LDA gives Hf$_{2}$ZrTiO$_{8}$ [Pmm2] (at 15 GPa) a theoretical electronic band gap of 2.3 eV.